Computed values

formula & space group & system & theory & remark & result \\
\hline
In-Ga-Zn oxide (amorphous, 1:2:1 metal atomic ratio) & - & Zn atom (with a share of the trapped electrons; neighbours O at 1.91, 2.16 and 2.23 Å; nearest metal Ga at 2.35 Å; 2.37 Å from the defect) at interstitial H (charge -1; as a hydroxyl; nearest metals Ga at 2.2 Å, Zn at 2.4 Å, Zn at 2.5 Å, Ga at 2.5 Å and Zn at 2.6 Å) & HSE06 on r²SCAN geometries & such values missed their lab check; a learned potential made the glass; metals trap two of the electrons, and in HSE06 such forms are almost never as stable as charge +1; includes a lasting rearrangement of the glass & quadrupole coupling C_Q of ⁶⁷Zn -37.2 MHz; field-gradient asymmetry η 0.36 \\
interstitial hydrogen close to the interface of amorphous Al₂O₃ with the (001) face of In₂O₃ in the bixbyite structure & - & interface 1, 7.3 Å deep in bixbyite In₂O₃, binds 1 O when in charge state +1 and 2 In when in charge state -1 & DFT-HSE06 & one site in one model; one charge is only metastable; its depth differs with its charge; this method missed its lab check & transition level above valence band of amorphous Al2O3 (+1/-1) 3.89 eV; transition level below conduction band of amorphous Al2O3 (+1/-1) 1.55 eV \\
amorphous Ga-Zn oxide (Ga:Zn = 1:5) & - & H atom (neighbours Zn at 1.62 Å (which has 3 O), Zn at 1.73 Å (3 O); nearest O at 2.55 and 2.76 Å) at an O vacancy holding one H (charge 0; as H on metal; the missing O was bonded to 4 Zn; nearest metals Zn at 1.8 Å, Zn at 1.9 Å, Zn at 2.1 Å, Zn at 2.4 Å and Zn at 3.6 Å) & LAK on r²SCAN geometries & not checked against measurements; a learned potential made the glass; this form is never the stable one in HSE06 & isotropic ¹H hyperfine coupling 2.6 MHz; principal ¹H hyperfine value (smallest in size) 1.3 MHz; principal ¹H hyperfine value (middle in size) 2.0 MHz; principal ¹H hyperfine value (largest in size) 4.4 MHz \\
amorphous In-Ga-Zn oxide (In:Ga:Zn = 2:1:3) & - & interstitial H (charge -1) & DFT-r2SCAN & not checked against measurements; a learned potential made the glass; without the cell's charged background, about 0.2 eV higher per unit of positive charge; with the core hole its sign may differ; some sites aren't minima in HSE06; some sites include a lasting rearrangement of the glass; most sites probably have a lower form & initial-state O 1s binding-energy shift (averaged over the O within 4 Å of the defect, relative to the same atoms without it, mean over 28 sites) -0.09 eV; initial-state O 1s binding-energy shift (averaged over the O within 4 Å of the defect, relative to the same atoms without it, lowest of 28 sites) -0.21 eV; initial-state O 1s binding-energy shift (averaged over the O within 4 Å of the defect, relative to the same atoms without it, highest of 28 sites) 0.16 eV \\
zinc blende indium(III) phosphide & No. 216 & In-on-P antisite (In_P), charge -1, spin 1/2, about Cs symmetry, nucleus: In with 4 In at 2.63 to 2.79 Å, part of the defect and with the most spin & DFT-HSE06 & the isotropic part lacks core polarization & principal ¹¹⁵In hyperfine value (smallest in size) 143 MHz; principal ¹¹⁵In hyperfine value (middle in size) -273 MHz; principal ¹¹⁵In hyperfine value (largest in size) -275 MHz \\
SiH₂Cl₂ adsorbed on Si-terminated Mo₃Si(110) precovered with 8.9 Cl per nm² & - & slab cell with a surface area of 1.35 nm² & rev-vdW-DF2 & a rough estimate, and no saddle; the path's top lies elsewhere & energy to press the molecule through the layer, relative to the gas 1.75 eV \\
In on Si's site with added H near the interface of SiO2 on Si(001) (model 3) & - & 3.4 Å into the Si from interface 1 & DFT-HSE06 & one site in one model; the passivant doesn't stay bonded at the defect; its rebonding leaves an atom further out short of a bond; its depth differs with its charge; not checked against measurements & binding energy (positive if bound) relative to a free H atom (charge -1 before and after) 0.83 eV \\
SiO₂(101) (α-cristobalite, 4.9 single silanols/nm²) & - & band of the C-O stretch of CO bonded to Ru (the lower in wavenumber of 2 such; one mode per cell) at the reacting site before the step O-Ru(C5H5)(CO)2* + H2O → O-Ru(OH)(CO)2* + CpH (earlier: RuCpEt(CO)2 binds at O-H and loses Et as C2H6), 1.6 nm² per periodic cell & DFT-PBEsol & - & mean length of the stretching bonds 1.160 Å \\